{"formula": "Sc2TiIr3", "sg": "Cmmm", "xc": "r²SCAN", "imaginary part of the interband dielectric function at 3 eV": 15, "imaginary part of the interband dielectric function at 5 eV": 15}
{"formula": "Ti3Te", "sg": "Pm-3m", "xc": "r²SCAN", "imaginary part of the interband dielectric function at 0.5 eV": 67, "imaginary part of the interband dielectric function at 0.75 eV": 47, "imaginary part of the interband dielectric function at 1 eV": 33, "imaginary part of the interband dielectric function at 1.25 eV": 30, "imaginary part of the interband dielectric function at 1.5 eV": 28, "imaginary part of the interband dielectric function at 2 eV": 22}
{"formula": "Sr2Pd6AuSb", "sg": "C2/m", "xc": "r²SCAN", "imaginary part of the interband dielectric function at 0.5 eV": 56, "imaginary part of the interband dielectric function at 0.75 eV": 29, "imaginary part of the interband dielectric function at 1 eV": 25, "imaginary part of the interband dielectric function at 1.25 eV": 20, "imaginary part of the interband dielectric function at 1.5 eV": 24, "imaginary part of the interband dielectric function at 2 eV": 19}
{"formula": "Sr8Rh5", "sg": "Pm-3m", "xc": "r²SCAN", "imaginary part of the interband dielectric function at 3 eV": 7.6, "imaginary part of the interband dielectric function at 5 eV": 2.9}
{"formula": "Na2MgRhO4", "sg": "P2/m", "xc": "r²SCAN", "imaginary part of the interband dielectric function at 3 eV": 1.5, "imaginary part of the interband dielectric function at 5 eV": 6.9}
{"formula": "ScPdZn11", "sg": "C2/m", "xc": "r²SCAN", "imaginary part of the interband dielectric function at 0.5 eV": 108, "imaginary part of the interband dielectric function at 0.75 eV": 61, "imaginary part of the interband dielectric function at 1 eV": 41, "imaginary part of the interband dielectric function at 1.25 eV": 30, "imaginary part of the interband dielectric function at 1.5 eV": 24, "imaginary part of the interband dielectric function at 2 eV": 19}
{"formula": "NpRh3H", "sg": "Pm-3m", "xc": "r²SCAN", "imaginary part of the interband dielectric function at 3 eV": 22, "imaginary part of the interband dielectric function at 5 eV": 14}
{"formula": "Ca2IrGa3", "sg": "R-3m", "xc": "r²SCAN", "imaginary part of the interband dielectric function at 3 eV": 9.9, "imaginary part of the interband dielectric function at 5 eV": 6.5}